Simulation summary

Formula, Symmetry, System, Functional, Remark, Formation enthalpy [eV per atom], observed
CsRbOsO₄, C2, -, LDA, doubtful: it includes the strain energy of another functional's geometry, -1.6, -
Ga₂Te₂ClBr, P1̄, "P1̄ ordered phase, 50% dissimilar pairs", PET-OMat-S (machine-learned potential), doubtful: it includes the strain energy of another functional's geometry, -0.7, -
α-CF₄, C2/c, -, vdW-DF-C09, doubtful: it includes the strain energy of another functional's geometry, -1.9, -
Ta₂V, I4/mmm, -, RPA@r2SCAN, -, 0.0, -
SnBiAs₂, R3m, -, HSE, doubtful: it includes the strain energy of another functional's geometry, 0.1, -
Sr2SiH8, C2/m, -, OFR2, doubtful: it includes the strain energy of another functional's geometry, -0.3, -
PtAu4Li4, I4/mmm, -, r²SCAN, -, -0.5, -
ZnPbH₆, R3̄m, -, r²SCAN, -, 0.6, -
Zr₂PdCu, P4/mmm, -, MS-PBEl, -, -0.4, -
In5AsSb4, I-4, -, SevenNet-0+D3(BJ) (machine-learned potential), -, -0.1, -
Zr4PbCdC2, P-6m2, -, PET-MAD-S 1.6 (machine-learned potential), -, -0.7, -
K2UO4, Cmmm, -, r2SCAN+D3(BJ), -, -2.8, "K2UO4 (I4/mmm): formation enthalpy = -1921.3 kJ/mol, or -2.8447 eV/atom (298 K)"
Tm₂PdPtAs₂, P4̄m2, -, GGA-PBEsol, -, -0.9, -
FeCo₄Pd, P3m1, -, r²SCAN, -, 0.1, -
Ca3RuFe2O9, P4/mmm, -, GGA-PBEsol, -, -2.0, -
Y₂ScAlN₄, C2/m, -, LAK, doubtful: it includes the strain energy of another functional's geometry, -1.6, -